Calculated properties

compound & system & method & F–Al distance (bond to the surface, before recoil) [Å] & Bader effective charge of the struck fluorine atom before momentum transfer [e] & pre-recoil average Bader net charge of the aluminum atoms bonded to it [e] \\
\hline
initially clean Al(110) with 4.4 F atoms added per nm² & recoil ejection of F from the surface, T = 0 K, cell area A = 0.90 nm², outward recoil ⊥ surface, outermost F bound to 1 surface Al & r2SCAN meta-GGA & 1.64 & -0.84 & 2.51 \\